First-principles data

[HSE06 on r²SCAN geometries] Si3N4, recoil event initiated on the nitrogen sublattice, β-phase Si3N4, 20.6 eV primary knock-on atom from a site off the C3 axes, 3-fold coordinated by Si, 182-atom simulation cell at 0 K, launched in the [-0.17 0.03 0.14 1] direction, 56° from head-on with a bonded neighbour, aimed to miss the Si atom 1.0 Å ahead by 1.4 Å, one run (remark: not checked against measurements): max. PE over trajectory frames (perfect lattice taken as zero) = 16.45 eV
[RPBE on r²SCAN geometries] SiGe in F-43m, recoiling Ge atom, bonded to 4 Si, 144-atom cell at 0 K, kicked along [1 0.08 0.09], 55° from pointing at a bonded neighbour, on a line that passes 1.4 Å from the Si atom 4.4 Å ahead, one trajectory after a recoil of 20.6 eV (remark: not checked against measurements): max. PE over trajectory frames (perfect lattice taken as zero) = 15.26 eV
[r²SCAN molecular dynamics] AlN in P63mc, no. 186, recoil event initiated on the nitrogen sublattice, wurtzite, PKA bonded to 4 Al, 192-atom supercell at 0 K, launched toward a bonded neighbor about 3° off that bond axis, 3° from the direction to a bonded neighbor, 71° from the c axis, impact parameter 0.1 Å with the Al atom 1.9 Å ahead, single trajectory at a PKA energy of 39.1 eV: potential energy increase ΔU with respect to the ideal lattice after 26.35 fs = 16.98 eV, potential energy increase ΔU with respect to the ideal lattice after 40.26 fs = 26.26 eV, potential energy increase ΔU with respect to the ideal lattice after 58.84 fs = 25.96 eV, potential energy increase ΔU with respect to the ideal lattice after 87.05 fs = 25.14 eV, potential energy increase ΔU with respect to the ideal lattice after 132.45 fs = 25.49 eV, potential energy increase ΔU with respect to the ideal lattice after 194.77 fs = 22.26 eV
[PBEsol on r²SCAN geometries] SiC in P63mc, recoiling Si atom, 4H polytype, on one of the polytype's inequivalent sites, bonded to 4 C, 192-atom cell at 0 K, kicked about 3° off the line of one of its bonds, away from that neighbour, 69° from pointing at a bonded neighbour, 69° from the c axis, on a line that passes 1.6 Å from the C atom 3.2 Å ahead, one trajectory after a recoil of 24.8 eV (remark: not checked against measurements): max. PE over trajectory frames (perfect lattice taken as zero) = 20.31 eV